With derived from HSE06, and from the study of doping limits (r²SCAN, against HSE06's band edges), we obtain for Zn2PBr (Pna21) a span between the two doping limits of 1.10 eV. With derived from HSE06, and from the study of doping limits (r²SCAN, against HSE06's band edges), we obtain for Cs11NaMg2Ge16 (P21) a span between the two doping limits of 0.19 eV. With derived from HSE06, and from the study of doping limits (r²SCAN+rVV10, against HSE06's band edges), we obtain for Mg5Al2Te8 (I-4m2) a span between the two doping limits of 1.10 eV. Calculations on Cu2MgAl3PS5 (P-4) with derived from HSE06, and from the study of doping limits (r²SCAN, against HSE06's band edges) yield a span between the two doping limits of 0.54 eV. With derived from HSE06, and from the study of doping limits (r²SCAN, against HSE06's band edges), we obtain for AgZn6AlTe2S6 (Pmn21) a span between the two doping limits of 0.93 eV. With derived from HSE06, and from the study of doping limits (r²SCAN, against HSE06's band edges), we obtain for BeGeAs2 (I-42d) a span between the two doping limits of 1.62 eV. With derived from HSE06, and from the study of doping limits (r²SCAN+rVV10, against HSE06's band edges), we obtain for NaInP2S6 (R3) a span between the two doping limits of 1.30 eV. With derived from HSE06, and from the study of doping limits (r²SCAN+rVV10, against HSE06's band edges), we obtain for NaSiSe2 (P-1) a span between the two doping limits of 1.63 eV. Calculations on Li3AgIn4S8 (P-4) with derived from HSE06, and from the study of doping limits (r²SCAN, against HSE06's band edges) yield a span between the two doping limits of 1.72 eV. With derived from HSE06, and from the study of doping limits (r²SCAN+rVV10, against HSE06's band edges), we obtain for MgIn4Al2SiP8 (P2) a span between the two doping limits of 0.33 eV. Calculations on Li2ZnSnSe4 (I-4) with derived from HSE06, and from the study of doping limits (r²SCAN+rVV10, against HSE06's band edges) yield a span between the two doping limits of 1.24 eV. With derived from HSE06, and from the study of doping limits (r²SCAN+rVV10, against HSE06's band edges), we obtain for Mg2GeTe4 (I-4) a span between the two doping limits of 1.11 eV. With derived from HSE06, and from the study of doping limits (r²SCAN, against HSE06's band edges), we obtain for CaIn2I4 (Pnma) a span between the two doping limits of 0.94 eV. With derived from HSE06, and from the study of doping limits (r²SCAN+rVV10, against HSE06's band edges), we obtain for MgSiSeS2 (Cmc21) a span between the two doping limits of 2.29 eV. Calculations on NaMgAlP2 (P21/c) with derived from HSE06, and from the study of doping limits (r²SCAN, against HSE06's band edges) yield a span between the two doping limits of 1.60 eV. Calculations on Cu5Al25TeS39 (P1) with derived from HSE06, and from the study of doping limits (r²SCAN+rVV10, against HSE06's band edges) yield a span between the two doping limits of 0.82 eV. Calculations on Mg4InGa7Te16 (P-4) with derived from HSE06, and from the study of doping limits (r²SCAN, against HSE06's band edges) yield a span between the two doping limits of 0.51 eV. With derived from HSE06, and from the study of doping limits (r²SCAN+rVV10, against HSE06's band edges), we obtain for LiTlMg2Zn4S8 (P-42m) a span between the two doping limits of 0.65 eV. Calculations on CsLaCdTe3 (Cmcm) with derived from HSE06, and from the study of doping limits (r²SCAN+rVV10, against HSE06's band edges) yield a span between the two doping limits of 1.96 eV. Calculations on SrPrInS4 (Pnma) with derived from HSE06, and from the study of doping limits (r²SCAN+rVV10, against HSE06's band edges) yield a span between the two doping limits of 0.69 eV. Calculations on LiMgZnGaTe4 (I-4) with derived from HSE06+D3, and from the study of doping limits (r²SCAN, against HSE06's band edges) yield a span between the two doping limits of 0.96 eV. With derived from HSE06, and from the study of doping limits (r²SCAN+rVV10, against HSE06's band edges), we obtain for AgMg2GaSe4 (Pmn21) a span between the two doping limits of 1.21 eV. Calculations on Mg5InAl9Te20 (I-4) with derived from HSE06, and from the study of doping limits (r²SCAN+rVV10, against HSE06's band edges) yield a span between the two doping limits of 0.31 eV. With derived from HSE06, and from the study of doping limits (r²SCAN+rVV10, against HSE06's band edges), we obtain for CsGaGe4Se10 (I-4) a span between the two doping limits of 0.28 eV. With derived from HSE06, and from the study of doping limits (r²SCAN, against HSE06's band edges), we obtain for Na8Mg9Al6SiP16 (P1) a span between the two doping limits of 0.68 eV. With derived from HSE06, and from the study of doping limits (r²SCAN+rVV10, against HSE06's band edges), we obtain for NaMg2GaTe4 (Pmn21) a span between the two doping limits of 0.84 eV. Calculations on Mg3Ga8Al2Sn3P16 (Pmn21) with derived from HSE06, and from the study of doping limits (r²SCAN, against HSE06's band edges) yield a span between the two doping limits of 0.49 eV. Calculations on RbAgTe (P-1) with derived from HSE06, and from the study of doping limits (r²SCAN+rVV10, against HSE06's band edges) yield a span between the two doping limits of 0.95 eV. With derived from HSE06, and from the study of doping limits (r²SCAN+rVV10, against HSE06's band edges), we obtain for BeCdSn2As4 (I-42m) a span between the two doping limits of 1.15 eV. With derived from HSE06, and from the study of doping limits (r²SCAN, against HSE06's band edges), we obtain for MgZnGa4Te8 (P-4) a span between the two doping limits of 0.74 eV. With derived from HSE06, and from the study of doping limits (r²SCAN+rVV10, against HSE06's band edges), we obtain for NaMgGeSe3 (C2/m) a span between the two doping limits of 0.53 eV. With derived from HSE06, and from the study of doping limits (r²SCAN, against HSE06's band edges), we obtain for chalcopyrite MgSnP2 a span between the two doping limits of 1.30 eV.